HSE06 predicts that TiVO₄ in Pm has a computed E_gap of 2.49 eV. HSE06 gives KPt(PO4)2 in P-3 a computed E_gap of 0.09 eV. HSE06 predicts that Li₄Mo₅O₁₇ in P-1 has a computed E_gap of 4.51 eV. HSE06 predicts that Zn₂AlCr₃Se₈ in R-3m has a computed E_gap of 1.84 eV. HSE06 gives Na4MnSn3S8 in R-3m a computed E_gap of 0.00 eV. r²SCAN gives Ti₂Al in P6₃/mmc a computed E_gap of 0.00 eV. HSE06 predicts that Ba₈P₅I in I-4 has a computed E_gap of 1.77 eV. HSE06 gives RbCeIn₂Cl₆ in R3 a computed E_gap of 4.40 eV. HSE06 predicts that Bi2ScO4I in P4/mmm has a computed E_gap of 2.34 eV. r2SCAN+rVV10 gives C14H10N6O4Zn in Cc a computed E_gap of 3.61 eV. HSE06 predicts that CaSn₃Br₈ in R-3m has a computed E_gap of 3.01 eV. HSE06 gives K₅LiGe₂O₇ in P2₁/c a computed E_gap of 5.01 eV.